DFT results

Formula & Space group & System & Method & Remark & Result \\
\hline
Ag$_3$V & Pm$\bar{3}$m, No. 221 & - & HSE06 & without LO-TO splitting & highest phonon wavenumber at q = 0 (without LO–TO splitting) 181 cm-1 \\
Mo4N3 & R-3m & - & r2SCAN & - & volume per atom 10.9 A^3/atom \\
Mg3Y & Pm-3m & - & MS1 & - & volume per atom 25.5 A^3/atom \\
BaSrCa2Sb2O & I4mm & -1.2% biaxial strain in the (001) plane & PBEsol0 & - & lowest Γ-point phonon frequency excluding acoustic modes (imaginary reported as negative) 66.75 cm-1 \\
CdGa4As4Se & R3m & - & r2SCAN & - & enthalpy of formation -0.49 eV/atom \\
ZnLu$_2$Mg & P4/mmm, No. 123 & - & MACE-MPA-0 (machine-learned potential) & without LO-TO splitting & highest phonon wavenumber at q = 0 (without LO–TO splitting) 192 cm-1 \\
K2NiF4-type SnBa$_2$O$_4$ & - & (001) plane strained biaxially by +1.6% & PBEsol & - & E(ε) − E(0) 4.797 meV per atom; direction-averaged in-plane stress σ$_{ip}$ (positive for tension) 2.864 GPa \\
SnAg$_2$BeSe$_4$ & I$\bar{4}$, No. 82 & - & r2SCAN & - & calculated minimum direct band gap 0.872 eV \\